Calculated properties

Crystal, Space group, Case, Functional, Result
TaAlRu₃, Cmcm, -, DFT (r2SCAN), wavenumber of the lowest-lying optical phonon at the Brillouin zone centre (negative if imaginary) 75.07 1/cm
RbCd4P2Sb, R-3m, -, DFT-PBEsol, wavenumber of the lowest-lying optical phonon at the Brillouin zone centre (negative if imaginary) 28.96 1/cm
K₂MnCl₄Br₂, I4/mmm, biaxially strained by +1.2% in the (001) plane, hybrid DFT (HSE06), wavenumber of the lowest-lying optical phonon at the Brillouin zone centre (negative if imaginary) -30.02 1/cm
Zr₆WPt, I4/mmm, -, MACE-MPA-0 (machine-learned potential), wavenumber of the lowest-lying optical phonon at the Brillouin zone centre (negative if imaginary) 79.14 1/cm
Ta2V2WMo, P4mm, -, PET-OMat-S (machine-learned potential), wavenumber of the lowest-lying optical phonon at the Brillouin zone centre (negative if imaginary) 48.48 1/cm
CaAgAsO4, I-4, -, DFT-PBEsol, wavenumber of the lowest-lying optical phonon at the Brillouin zone centre (negative if imaginary) 49.44 1/cm; ⟨ε_∞⟩ 3.101; static refractive index n(0) averaged over directions 1.761
PbBrI, P2₁/m, -, r²SCAN+rVV10, wavenumber of the lowest-lying optical phonon at the Brillouin zone centre (negative if imaginary) 17.50 1/cm
Pb₅SnTe₆, C2/m, biaxially strained by +0.75% in the (100) plane, DFT-PBEsol, wavenumber of the lowest-lying optical phonon at the Brillouin zone centre (negative if imaginary) 33.60 1/cm
CsRb₃K₂As₂, P3m1, at 1 gigapascals, PET-OMAD-S (machine-learned potential), wavenumber of the lowest-lying optical phonon at the Brillouin zone centre (negative if imaginary) 40.10 1/cm
CsNaHgSe₂, I4̄m2, -, PET-OMat-S+D3(BJ) (machine-learned potential), wavenumber of the lowest-lying optical phonon at the Brillouin zone centre (negative if imaginary) 45.77 1/cm
Zr₂TiAu, P4/mmm, biaxially strained by +0.8% in the (100) plane, PET-OMat-S (machine-learned potential), wavenumber of the lowest-lying optical phonon at the Brillouin zone centre (negative if imaginary) 83.72 1/cm
hydrogen chloride (HCl), P6₃mc, -, hybrid DFT (HSE06), wavenumber of the lowest-lying optical phonon at the Brillouin zone centre (negative if imaginary) -151.2 1/cm